TiN(111) covered by a complete O layer continuing the N sublattice, with H on one third of the O atoms, bis(ethylbenzene)molybdenum adsorbed, simulation cell cross-section 1.62 nm²
functional: rev-vdW-DF2//r2SCAN+rVV10
remark: not checked against measurements
molecular adsorption energy, E(surface + molecule) − E(surface) − E(molecule): -1.19 eV

a-HfO₂ with a surface OH coverage of 6.7 per nm², reaction O-H* + Y(MeCp)3 → O-Y(MeCp)2* + MeCpH (Y(MeCp)3 = tris(methylcyclopentadienyl)yttrium) at a full inhibitor layer of aniline (bound by aniline + OH* → C6H6N* + H2O; 4.2 per nm²), less one molecule per cell,, simulation cell cross-section 1.19 nm²
functional: HSE06-D3(BJ)//r2SCAN+rVV10
remark: not checked against measurements; a surface atom is drawn up, over an unknown barrier; an unconfirmed saddle; one patch of a glass that a learned potential made
transition-state level, with the zero of energy at the separated reactants: 1.62 eV
activation energy from the adsorbed state: 2.64 eV
shift of the transition-state energy by the inhibitor, inhibited less uninhibited surface, each at its best site: 2.66 eV

amorphous Ta2O5 with 4.7 OH per nm², carrying the product of O-H* + MoCp2H2 → O-MoH(C5H5)2* + H2, H2 adsorbed, 1.27 nm² cell
functional: HSE06-D3(BJ)//r2SCAN+rVV10
remark: not checked against measurements; one patch of a glass that a learned potential made; the precursor's own reaction is doubtful; the slab has a lower form
molecular adsorption energy, E(surface + molecule) − E(surface) − E(molecule): -0.11 eV

clean (001) surface of C54-type TiSi₂, reaction Hf(MeCp)2Me2 → C14H19Hf* + H* (by C-H scission; Hf(MeCp)2Me2 = dimethylbis(methylcyclopentadienyl)hafnium), simulation cell cross-section 1.57 nm²
functional: optB88-vdW//r2SCAN+rVV10
remark: r2SCAN+rVV10 missed its lab check on barriers; includes a rearrangement of the surface; the slab has a lower form
activation energy from the adsorbed state: 0.95 eV

rutile SnO₂(110) with 4.7 nm⁻² terminal OH and 4.7 nm⁻² bridging OH, HfCl4 adsorbed, simulation cell cross-section 1.29 nm²
functional: transition-state theory on r2SCAN+rVV10
remark: not checked against measurements; sensitive to the slab's thickness
Arrhenius parameter Ea of molecular desorption at 250 °C: 1.82 eV
log10(ν_des / s⁻¹) for desorption of the intact molecule at 250 °C: 16.8
decadic logarithm of the molecular desorption rate constant in s⁻¹ at 150 °C: -4.9
decadic logarithm of the molecular desorption rate constant in s⁻¹ at 250 °C: -0.7
decadic logarithm of the molecular desorption rate constant in s⁻¹ at 350 °C: 2.0
decadic logarithm of the molecular desorption rate constant in s⁻¹ at 450 °C: 4.0

p(2×2) asymmetric-dimer structure of clean Ge(100), Si3H8 adsorbed, lateral cell area 1.28 nm², under 10 Pa of gas
functional: transition-state theory on HSE06-D3(BJ)//r2SCAN+rVV10
remark: not checked against measurements
log10 of the equilibrium fractional coverage by the intact molecule at 250 °C, ignoring reactions: -3.9

amorphous Al2O3 with 7.2 F per nm², HfCl4 adsorbed on a full inhibitor layer of aniline (bound by aniline → aniline*; 0.9 per nm²), 1.11 nm² cell, gas at 10 Pa
functional: transition-state theory on ωB97M-V//r2SCAN+rVV10
remark: not checked against measurements; one patch of a glass that a learned potential made; the slab has a lower form; with estimated vibrations
log10 of the equilibrium fractional coverage by the intact molecule at 250 °C, ignoring reactions: -0.2

amorphous Si3N4 with 4.3 NH2 and 4.3 NH per nm², reaction NH2* + OctPO3H2 → C8H18O3P* + NH3 (OctPO3H2 = octylphosphonic acid), 2.33 nm² cell, gas at 10 Pa
functional: transition-state theory on ωB97M-V//r2SCAN+rVV10
remark: r2SCAN+rVV10 missed its lab check on sticking probabilities; its edge-sharing tetrahedra may be unusually reactive; one patch of a glass that a learned potential made; other bonds change too; the slab has a lower form
log10(r_net / s⁻¹) per site at 150 °C, competing reactions neglected: 3.9
log10(r_net / s⁻¹) per site at 350 °C, competing reactions neglected: 3.4
log10(r_net / s⁻¹) per site at 450 °C, competing reactions neglected: 2.1

clean copper (111) surface, reaction C8H18O3P* + H2 → OctPO3H2 + H* at a full inhibitor layer of octylphosphonic acid (bound by OctPO3H2 → PC8H18O3* + ½ H2; 5.4 per nm²), simulation cell cross-section 1.48 nm²
functional: RPBE//r2SCAN+rVV10
remark: r2SCAN+rVV10 missed its lab check on layers' densities and losses
reaction energy from the separated reactants to the adsorbed products: 0.48 eV

clean tantalum (110) surface, (dimethylamino)trimethylsilane adsorbed, lateral cell area 1.23 nm², under 10 Pa of gas
functional: transition-state theory on rev-vdW-DF2//r2SCAN+rVV10
remark: this method missed its lab check on desorption
log10 of the equilibrium fractional coverage by the intact molecule at 250 °C, ignoring reactions: -5.6

amorphous WO3 with 4.1 OH per nm² (a model of tungsten's native oxide), carrying the product of MoO2(acac)2 → MoO2(acac)* + acac*, H2 adsorbed, simulation cell cross-section 1.46 nm²
functional: rev-vdW-DF2//r2SCAN+rVV10
remark: not checked against measurements; one patch of a glass that a learned potential made; the precursor's own reaction is doubtful
molecular adsorption energy, E(surface + molecule) − E(surface) − E(molecule): -0.08 eV

uncovered t-W₂N(001), β-Mo₂N prototype, MoO2Cl2 adsorbed on a full inhibitor layer of (dimethylamino)trimethylsilane (bound by SiMe3(NMe2) → SiC5H14N* + ½ H2; 2.0 per nm²), less one molecule per cell,, simulation cell cross-section 1.46 nm²
functional: transition-state theory on rev-vdW-DF2//r2SCAN+rVV10
remark: not checked against measurements; a better pose may have been missed; its electronic state is in doubt; the slab has a lower form; with estimated vibrations
Arrhenius parameter Ea of molecular desorption at 400 °C: 5.08 eV
decadic logarithm of the molecular desorption rate constant in s⁻¹ at 250 °C: -29.5
decadic logarithm of the molecular desorption rate constant in s⁻¹ at 400 °C: -18.6
decadic logarithm of the molecular desorption rate constant in s⁻¹ at 550 °C: -11.7

clean tungsten (110) surface, reaction [C6H5N]H* + AlMe3 → [C6H5N]AlMe2* + CH4 (AlMe3 = trimethylaluminium) at a full inhibitor layer of aniline (bound by aniline → C6H6N* + ½ H2; 2.7 per nm²), lateral cell area 1.48 nm², under 10 Pa of gas
functional: transition-state theory on r2SCAN+rVV10
remark: not checked against measurements; with estimated vibrations
log10 of the prefactor of the reaction from the adsorbed state in s⁻¹ at 250 °C: 13.1

amorphous MoO3 with 4.1 OH per nm² (a model of molybdenum's native oxide), carrying the product of O-H* + Ru(EtCp)(NC4H4) → O-Ru(EtCp)* + pyrrole, reaction Ru(EtCp)* + H2 → RuH(EtCp)* + H* (with that H on an atom that held the fragment), simulation cell cross-section 1.46 nm²
functional: HSE06-D3(BJ)//r2SCAN+rVV10
remark: not checked against measurements; from a constrained structure, not a true saddle; one patch of a glass that a learned potential made; the precursor's own reaction is doubtful
activation energy from the adsorbed state: 0.68 eV
transition-state level, with the zero of energy at the separated reactants: 0.54 eV

hydroxylated h-La₂O₃(0001) with 10.0 OH nm⁻², reaction [C4H9S]* + Hf(NMe2)4 → NMe2* + [C4H9S]Hf(NMe2)3 (Hf(NMe2)4 = tetrakis(dimethylamido)hafnium) at a full inhibitor layer of butanethiol (bound by BuSH + OH* → C4H9S* + H2O; 5.8 per nm²), lateral cell area 1.20 nm², under 10 Pa of gas
functional: transition-state theory on HSE06-D3(BJ)//r2SCAN+rVV10
remark: not checked against measurements; from a constrained structure, not a true saddle; the slab has a lower form; the surface has many forms, and lower ones may exist; with estimated vibrations
activation energy for reaction out of the adsorbed state from the Arrhenius equation at 250 °C: 9.45 eV
log k (base 10, k in s⁻¹) for the surface reaction from the adsorbed state at 250 °C: -83.9
base-10 logarithm of the reactive sticking coefficient, 250 °C: -98.2

wurtzite-type CoO(0001) surface with a bridging OH coverage of 5.7 nm⁻² (model of the native oxide of Co), reaction O-H* + RuCpEt(CO)2 → O-RuEt(CO)2* + CpH (RuCpEt(CO)2 = dicarbonyl(cyclopentadienyl)(ethyl)ruthenium), simulation cell cross-section 1.40 nm²
functional: r2SCAN+rVV10
remark: not checked against measurements
reaction energy from the separated reactants to the adsorbed products: -0.24 eV
reaction energy from the separated reactants to the separated products: 0.14 eV
desorption energy of the gaseous by-product: 0.38 eV

monoclinic ZrO₂(1̄11), hydroxylated (4.5 bridging OH per nm²), reaction O-H* + Ru(tmm)(CO)3 → O-Ru(CO)3(tmm·H)* (Ru(tmm)(CO)3 = tricarbonyl(trimethylenemethane)ruthenium) at a full inhibitor layer of ethanol (bound by EtOH + OH* → C2H5O* + H2O; 4.5 per nm²), less one molecule per cell,, simulation cell cross-section 1.33 nm²
functional: optB88-vdW//r2SCAN+rVV10
remark: not checked against measurements; other bonds change too
reaction energy from the separated reactants to the adsorbed products: -1.05 eV

amorphous SiO2 with 4.1 OH per nm², trihydrido(trimethylamine)aluminium adsorbed on a full inhibitor layer of (dimethylamino)trimethylsilane (bound by SiMe3(NMe2) + H* → SiC3H9* + C2H7N; 2.8 per nm²), 1.45 nm² cell, gas at 10 Pa
functional: transition-state theory on ωB97M-V//r2SCAN+rVV10
remark: not checked against measurements; one patch of a glass that a learned potential made; the slab has a lower form; with estimated vibrations
log10 of the equilibrium fractional coverage by the intact molecule at 250 °C, ignoring reactions: -8.2

hydrogen-passivated Si₀.₅Ge₀.₅(100)-(2×1) surface with a single H on every dimer atom, reaction Si-H* + B2H6 → Si-B2H5* + H2, lateral cell area 1.22 nm², under 10 Pa of gas
functional: transition-state theory on r2SCAN+rVV10
remark: this method missed its lab check on sticking probabilities; an approximate top, which may be no true saddle; one random arrangement of the alloy; with estimated vibrations
log10(r_net / s⁻¹) per site at 150 °C, competing reactions neglected: -15.0
log10(r_net / s⁻¹) per site at 250 °C, competing reactions neglected: -11.7
log10(r_net / s⁻¹) per site at 350 °C, competing reactions neglected: -9.5
log10(r_net / s⁻¹) per site at 450 °C, competing reactions neglected: -7.8

clean distorted cubic-phase TaN(100), MoCl5 adsorbed on a full inhibitor layer of 3-hexyne (bound by hexyne → C6H9* + ½ H2; 3.2 per nm²), simulation cell cross-section 1.54 nm²
functional: rev-vdW-DF2//r2SCAN+rVV10
remark: not checked against measurements; its electronic state is in doubt; the adsorbed precursor is ionized, so this holds only at about one per cell; the ideal slab's distortion is peculiar to this cell
molecular adsorption energy, E(surface + molecule) − E(surface) − E(molecule): -1.41 eV

clean ruthenium (0001) surface, reaction C6H9* + H2 → BuCCH + H* at a full inhibitor layer of 1-hexyne (bound by BuCCH → C6H9* + ½ H2; 6.3 per nm²), lateral cell area 1.57 nm², under 10 Pa of gas
functional: transition-state theory on r2SCAN+rVV10
remark: this method missed its lab check on layers' densities and losses
Arrhenius activation energy of the gaseous product's desorption step, 250 °C: 1.81 eV
log10 of the pre-exponential factor for product desorption in s⁻¹ at 250 °C: 20.9
log10 of the rate coefficient for desorption of the gaseous product in s⁻¹ at 250 °C: 3.5

bare WC(0001) with an outermost W layer, reaction Ru(EtCp)2 → C14H17Ru* + H* (by C-H scission; Ru(EtCp)2 = bis(ethylcyclopentadienyl)ruthenium) at a full inhibitor layer of (dimethylamino)trimethylsilane (bound by SiMe3(NMe2) → SiC4H12N* + CH3*; 1.1 per nm²), lateral cell area 0.88 nm², under 10 Pa of gas
functional: transition-state theory on rev-vdW-DF2//r2SCAN+rVV10
remark: not checked against measurements; an unconfirmed saddle; with estimated vibrations
log10 of the reverse rate constant in s⁻¹ at 250 °C: 3.9
base-10 logarithm of the reactive sticking coefficient, 250 °C: -1.7

bare CoSi2(111), ending in a Si-Co-Si trilayer, reaction MoO2Cl2 → MoO2Cl* + Cl* at a full inhibitor layer of aniline (bound by aniline → C6H6N* + H*; 3.6 per nm²), 1.10 nm² cell, gas at 10 Pa
functional: transition-state theory on rev-vdW-DF2//r2SCAN+rVV10
remark: not checked against measurements; from a constrained structure, not a true saddle; the inhibitors move aside, over an unknown barrier; the top may be a constrained point on the way into the layer; with estimated vibrations
log10(r_net / s⁻¹) per site at 250 °C, competing reactions neglected: -5.3
log10(r_net / s⁻¹) per site at 400 °C, competing reactions neglected: -5.0
log10(r_net / s⁻¹) per site at 550 °C, competing reactions neglected: -6.8

clean molybdenum (110) surface, reaction Mo(CO)6 → Mo(CO)5* + CO* at a full inhibitor layer of 3-hexyne (bound by hexyne → C6H9* + ½ H2; 3.3 per nm²), simulation cell cross-section 1.54 nm²
functional: rev-vdW-DF2//r2SCAN+rVV10
remark: not checked against measurements; an unconfirmed saddle
transition-state level, with the zero of energy at the separated reactants: 1.64 eV
activation energy from the adsorbed state: 2.02 eV
shift of the transition-state energy by the inhibitor, inhibited less uninhibited surface, each at its best site: 6.26 eV

clean Pt(111) vs. amorphous SiO₂ with 4.1 OH/nm², initial uptake of bis(acetylacetonato)dicarbonylruthenium with no inhibitor, under 10 Pa of precursor
functional: transition-state theory on r2SCAN+rVV10 (no better than guessing on published processes)
remark: this method missed its lab check on sticking probabilities; first steps on ideal surfaces, not a film's selectivity; one patch of a glass that a learned potential made; the slab has a lower form; this approach missed its lab check on selectivity; uptake on Pt(111) may be too high; uptake on SiO2 is rough
log10(R_Pt(111)/R_SiO₂) for uptake at 250 °C: 11.9
log10(R_Pt(111)/R_SiO₂) for uptake at 350 °C: 10.4

amorphous Si₂N₂O (1.7 NH₂/nm², 3.4 OH/nm², 3.4 NH/nm²), reaction N-H* + Ru(EtCp)2 → N-Ru(EtCp)* + EtCpH (Ru(EtCp)2 = bis(ethylcyclopentadienyl)ruthenium) at a full inhibitor layer of (dimethylamino)trimethylsilane (bound by SiMe3(NMe2) + H* → SiC3H9* + C2H7N; 2.5 per nm²), less one molecule per cell,, simulation cell cross-section 1.18 nm²
functional: ωB97M-V//r2SCAN+rVV10
remark: not checked against measurements; its edge-sharing tetrahedra may be unusually reactive; one patch of a glass that a learned potential made; the slab has a lower form
transition-state level, with the zero of energy at the separated reactants: 2.40 eV
activation energy from the adsorbed state: 3.32 eV
shift of the transition-state energy by the inhibitor, inhibited less uninhibited surface, each at its best site: 0.81 eV
reaction energy from the separated reactants to the adsorbed products: 1.76 eV
reaction energy from the separated reactants to the separated products: 2.57 eV

H-passivated 4H-SiC(0001) with one H atom per top-layer Si, reaction Si-H* + MoCl5 → Si-Cl* + MoHCl4, lateral cell area 0.98 nm², under 10 Pa of gas
functional: transition-state theory on rev-vdW-DF2//r2SCAN+rVV10
remark: this method missed its lab check on sticking probabilities; on the hexagonally stacked one of this polytype's two terraces
log10(r_net / s⁻¹) per site at 150 °C, competing reactions neglected: -13.7
log10(r_net / s⁻¹) per site at 250 °C, competing reactions neglected: -11.3
log10(r_net / s⁻¹) per site at 350 °C, competing reactions neglected: -9.6
log10(r_net / s⁻¹) per site at 450 °C, competing reactions neglected: -8.3

clean platinum (111) surface, reaction C5H14NSi* → CH2* + C4H12NSi* at a full inhibitor layer of (dimethylamino)trimethylsilane (bound by SiMe3(NMe2) → SiC5H14N* + ½ H2; 1.8 per nm²), simulation cell cross-section 1.67 nm²
functional: transition-state theory on r2SCAN+rVV10
remark: this method missed its lab check on layers' densities and losses; the products may lie far above their lowest places; with estimated vibrations
log10 of the reverse rate constant in s⁻¹ at 250 °C: 5.7